Computed values

## In2Ga2Al3As7 (space group Cm), neutral missing As atom (site 2 of 7), vs. pure elements, 56 atoms/cell
LDA results
remark: doubtful: it includes the strain energy of another functional's geometry
formation energy: 2.3 eV

## TiW3 (space group R-3m), Re dopant on a W site, 1-in-24 replacement
HSE06 results
substitution energy E_sub: -0.8 eV

## SnGe2Si5 (space group P-42m), neutral Ge antisite on the Si site (next to 4 Si), 32-atom simulation cell
revPBE0 results
calculated largest energy gap near the Fermi level: 1.392 eV
calculated HOMO-LUMO gap: 1.392 eV

## Nb2SSe3 (space group P-6m2)
MVS results
average DOS within approximately ±0.4 eV of the Fermi level: 0.697 states/eV per atom

## orthorhombic Ti3Sn
rev-vdW-DF2 results
remark: doubtful: it includes the strain energy of another functional's geometry
ΔHf: -0.2 eV per atom

## HgF2 (space group Fm-3m), In dopant on a Hg site, 1-in-16 replacement
r2SCAN results
cell parameter a: 5.542 Å
average distance from the impurity site to the 8 nearest atoms: 2.220 Å
relative change in mean atomic volume: -0.267 %

## HfCo2Ni2Ga3 (space group P-4m2)
r2SCAN results
average DOS within approximately ±0.4 eV of the Fermi level: 0.686 states/eV per atom

## YB6 (space group Pm-3m), (110) surface, 14.4 Å film
SCAN+rVV10 results
remark: doubtful: it includes the strain energy of another functional's geometry
surface energy σ: 3.1 J/m2

## LaH2Cl (space group C2/m)
HSE06+D3 results
calculated E_gap: 3.2 eV

## CsRbScAgF6 (space group R3)
r2SCANh results
atomic volume: 18 Å³/atom

## YAu2Ga2 (space group P4/nmm)
PET-MAD-S 1.6 (machine-learned potential) results
lowest optical-branch frequency at the BZ center (negative for an imaginary mode): 40.25 cm-1

## O1-NiO2 (space group P-3m1), Sb dopant on a Ni site, 1-in-9 replacement
HSE06+D3(BJ) results
calculated largest energy gap near the Fermi level: 2.363 eV
calculated HOMO-LUMO gap: 0.000 eV

## Zr3Pd2Al(110) surface (space group P4/mmm), 8.5 Å thick film
PET-MAD-S 1.6 (machine-learned potential) results
surface energy σ: 1.6 J/m2

## Ca2AlNbO6 (space group P21/c)
r2SCAN results
atomic volume: 11 Å³/atom

## Zn3AsBr2I (space group Pm), neutral missing Br atom (3-fold site), 28-atom simulation cell
WC results
calculated largest energy gap near the Fermi level: 0.911 eV
calculated HOMO-LUMO gap: 0.000 eV

## ZnInF6(11-20) surface (space group R-3), 5.3 Å thick film
r2SCAN results
electron work function: 10.2 eV

## InGa5N5As (space group Cm), neutral N vacancy (site 4 of 5), 36-atom cell
r2SCAN results
average displacement of first-nearest-neighbor atoms away from the defect site: -0.106 Å
largest displacement of a host atom: 0.274 Å

## ZrCoNiSn (space group F-43m)
PBEsol results
remark: without LO-TO splitting
maximum zone-center phonon frequency (no LO-TO splitting): 200 cm-1

## Nb3Se4 (space group P63/m)
MS0 results
average DOS within approximately ±0.4 eV of the Fermi level: 0.416 states/eV per atom

## chalcopyrite CuGaSe2 (space group I-42d), Zn dopant on a Cu site, 1-in-10 replacement
PET-MAD-S 1.6+D3(BJ) (machine-learned potential) results
substitution energy E_sub: -0.5 eV

## Ba2Sr2PbTe5 (space group Amm2)
HSE06 results
average distance between Ba and its 6 nearest neighbours: 3.423 Å

## HgGeSb2(110) surface (space group I-42d), 4.5 Å thick film
GAM results
E_vac − E_CBM: 4.2 eV

## Zr4TiC5 (space group I4/mmm)
PBEsol+DMFT results
max. long-lived d moment (PM state): 0.034 Bohr magnetons
largest instantaneous d-electron local moment: 1.475 Bohr magnetons
ratio of the quasiparticle effective mass to the band mass: 1.010

## Sc6CrTe2 (space group P-62m), Se dopant on a Te site, 1-in-6 replacement
r2SCAN results
cell parameter a: 7.605 Å
length of lattice vector c: 3.927 Å
average distance from the impurity site to the 9 nearest atoms: 2.996 Å
relative change in mean atomic volume: -1.612 %

## ZnN6 (space group P1), In substituting for Zn, 1 in 4
r2SCAN+D4 results
net magnetic moment of the simulation cell (spin only): 1 Bohr magnetons
largest atomic spin magnetic moment: 0.201 Bohr magnetons

## Mg7In2(10-10) surface (space group P-31m), 9.5 Å thick film
PBEsol results
average DOS within approximately ±0.2 eV of the Fermi level: 0.528 states/eV per atom

## PtIn4 (space group P4/nbm), (101) surface, 6.4 Å film
PBEsol results
remark: doubtful
average DOS within approximately ±0.2 eV of the Fermi level: 0.509 states/eV per atom

## Cs3SbTe3 (space group R3m), Ge substituting for Sb, 1 in 4
PBE0 results
calculated largest energy gap near the Fermi level: 1.786 eV
calculated HOMO-LUMO gap: 1.786 eV
net magnetic moment of the simulation cell (spin only): 1 Bohr magnetons
largest atomic spin magnetic moment: 0.191 Bohr magnetons

## HfTaNb4N6 (space group P-6m2)
HSE06 results
C33: 703.9 GPa
C44: 205.2 GPa
Poisson's ratio (Voigt–Reuss–Hill average): 0.232

## Sc5Co2As (space group Fmmm), Ge dopant on an As site, 1-in-4 replacement
r2SCAN results
average DOS within approximately ±0.4 eV of the Fermi level: 0.944 states/eV per atom

## Mg2YSnN (space group P4/mmm), neutral missing Y atom, vs. pure elements, 30 atoms/cell
LDA results
remark: doubtful: it includes the strain energy of another functional's geometry
formation energy: 4.8 eV

## TaNbCo(110) surface (space group Fmmm), 6.4 Å thick film
HSE06 results
electron work function: 4.2 eV